Computed values

crystal  space group  system  theory  remark  result
reaction Co(tmeda)Cl2* → Co(CH3N(CH2)CH2CH2N(CH3)CH3)Cl2* + H* on Si-terminated CoSi2(111) precovered with 2.7 N(CH3)2 per nm²  -  1.49 nm² cell, tmeda: tetramethylethylenediamine  harmonic transition-state theory on optB88-vdW//rev-vdW-DF2  the same calculation in rev-vdW-DF2 missed its lab check on clean surfaces' barriers; a bond is so stretched that an adsorbate may be little more than its pieces; includes a transfer of charge that depends on the cell, and is probably overstated; may be too fast, as any rise to the separated fragments isn't counted; further bonds break past the saddle  log10 of the forward rate constant in s⁻¹ (200 °C) -7.7; log10 of the forward rate constant in s⁻¹ (300 °C) -4.2; log10 of the forward rate constant in s⁻¹ (400 °C) -1.7
H atom trapped in an O vacancy in amorphous In-Ga-Sn-Zn oxide (In:Ga:Sn:Zn = 2:1:1:2)  -  q = -1, H–In = 1.74 and 2.35 Å, nearest O at 2.62 Å from H  r2SCAN meta-GGA  a learned potential made the glass; this method's wavenumbers just missed their lab check  highest harmonic wavenumber of H 1717 cm-1; Bader charge of H -0.40 e
second transition state in the aqueous cleavage of the Si-O bond of Si(OSiH3)2(OH)-OSiH3 (a cluster model of SiO2) by HF with HCl  -  3 further explicit waters, etchant at 1 mol/L, its parts already together, associative path; at this point: H transfer  B3LYP-D4/C-PCM  -  magnitude of the imaginary frequency 320 cm-1
rutile stannic oxide  -  O-site S, defect charge +1, electron spin 1/2, point symmetry close to C_2v  r²SCAN on HSE06 geometries  this charge is never the stable one  net spin on all the O atoms 0.33 electrons; net spin on all the S atoms 0.69 electrons; net spin on all the Sn atoms -0.02 electrons
luzonite Ga3AlAs4  P-43m  W on Ga's site, an ordered alloy, with the pure elements as reservoirs  r²SCAN with HSE06 band edges  not checked against measurements  formation energy with Fermi level in mid gap 3.47 eV; most stable charge with Fermi level in mid gap 1 e
amorphous In-Ga-Zn-O (In:Ga:Zn = 1:1:2)  -  Zn atom (bonded to 4 O; 3.66 Å from the defect) at interstitial H (charge -1; as H on metal; nearest metals Zn at 1.6 Å, Ga at 1.7 Å, Ga at 3.5 Å, In at 3.5 Å and In at 3.6 Å)  LAK on r²SCAN geometries  such values missed their lab check; a learned potential made the glass; usually not the lowest form at this charge  quadrupole coupling C_Q of ⁶⁷Zn 37.7 MHz
pristine Cu(111)  -  C atom (in C6H14N; bonded to H, N and 2 C; one of 2 alike) of the adsorbed product of the step SiH3(NiPr2) → SiH3* + NiPr2*, adsorption density 1.14 nm⁻²  r²SCAN on r²SCAN+rVV10 geometries  the product may have lower forms  Bader charge of C (ground state) 0.34 e; Bader charge of C (with the core hole, counting its charge) -0.71 e; adsorbate's gain of Bader electrons with the core hole (which overstates the charge transfer) 0.57
W (tungsten)  No. 229  ordered alloy formed by replacing 1 out of every 16 W atoms with Ti, W15Ti cell in Pm-3m, no net charge  r2SCAN meta-GGA  good to about 1 Å³  volume change per Ti atom (from the pure host) -0.7 Å³
Si (silicon)  -  Ge–N defect pair (Ge_Si–N_i), total magnetization (μB): 1 for q = 0, 0 for q = -1, metastable minimum for q = -1  HSE06 hybrid DFT  -  mass-weighted displacement ΔQ between the charge states (0/-1) 2.53 amu^½ Å; largest displacement of an atom between the charge states (0/-1) 0.29 Å
pristine Ta(110)  -  W atom (in F4W; bonded to 4 F, and to Ta of the surface) of reacted WF6 (split into F4W (on Ta) and 2 × F (on Ta)), adsorption density 0.81 nm⁻²  PBEsol ΔSCF on r²SCAN+rVV10 geometries  its lab check passed, but had no case like this; its calibration, in a metal, may not carry over; other products may be lower; less sure for a transition metal in a compound  core-level W 4f7/2 binding energy (from the Fermi level, calibrated to one measured line) 32.33 eV
In-Ga-O in the amorphous phase (In:Ga at. ratio 1:2)  -  O atom (bonded to 4 Ga; to 3 Ga without the defect; 2.31 Å from the defect) at interstitial H (charge -1; as H on metal; nearest metals Ga at 1.5 Å, Ga at 1.9 Å, Ga at 2.8 Å, In at 3.0 Å and Ga at 3.1 Å)  r2SCAN meta-GGA  such values missed their lab check; a learned potential made the glass; usually not the lowest form at this charge  quadrupole coupling C_Q of ¹⁷O 4.24 MHz; field-gradient asymmetry η 0.66
HCO adsorbate on Ir(211) precovered with acetylacetonate (acac) at an areal density of 1.6 nm⁻²  -  1.82 nm² cell, acac: acetylacetonate  optB88-vdW//rev-vdW-DF2  the same calculation in rev-vdW-DF2 missed its lab check on clean surfaces; the layer has a lower arrangement that the search missed; the search may have missed a lower arrangement of the layer; the clean surface's cell may differ in width  change in adsorption energy from the clean surface (positive if weaker) 0.03 eV
Si-O bond cleavage in SiF3-OSiH3 by H2O(aq) aided by AcOH, with SiF3-OSiH3 as a model cluster for SiO2  -  extra explicit waters: 3, etchant: 1 M, mechanism: associative  ωB97M-V/SMD//B3LYP-D4  this method missed its lab check  Gibbs energy of the reactant complex relative to the separated reactants (25 °C) 22.3 kJ/mol; Gibbs energy of the first intermediate relative to the separated reactants (adduct, 25 °C) 12.5 kJ/mol; Gibbs energy of the second transition state relative to the separated reactants (Si-O forms, 25 °C) 25.2 kJ/mol; Gibbs energy of the second intermediate relative to the separated reactants (adduct, 25 °C) 3.2 kJ/mol; Gibbs energy of the third transition state relative to the separated reactants (2 H transfers, 25 °C) 21.8 kJ/mol; Gibbs energy of the third intermediate relative to the separated reactants (adduct, 25 °C) 18.0 kJ/mol
In-Ga-O in the amorphous phase (In:Ga at. ratio 2:1)  -  O atom (neighbours In at 2.12 Å (which has 6 O), In at 2.15 Å (3 O), In at 2.19 Å (6 O); 3.67 Å from the defect) at an O vacancy (charge 0; the missing O was bonded to 4 In; nearest metals In at 1.8 Å, In at 2.1 Å, In at 2.3 Å, In at 2.7 Å and Ga at 3.7 Å)  r2SCAN meta-GGA  not checked against measurements; a learned potential made the glass; with the core hole its sign may differ  initial-state O 1s binding-energy shift (relative to its element's mean in the defect-free film) -0.03 eV; initial-state O 1s binding-energy shift (relative to the same atom without the defect) -0.37 eV
dissociation of adsorbed CH3CH(CH3)NCCH3 into adsorbed CH3CH(CH3)NCCH2 and H on Ni/Si-terminated NiSi(010) (b < a < c setting)  -  -  r²SCAN+rVV10//rev-vdW-DF2  not checked against measurements  reaction energy (each species adsorbed separately) -0.10 eV
In-Zn-O in the amorphous phase (In:Zn at. ratio 2:1)  -  Zn atom (bonded to 5 O at 2.03 to 2.25 Å) (the lower in coupling of 2 such), pristine, quenched model 5  HSE06 on r²SCAN geometries  such values missed their lab check; a learned potential made the glass  quadrupole coupling C_Q of ⁶⁷Zn 14.8 MHz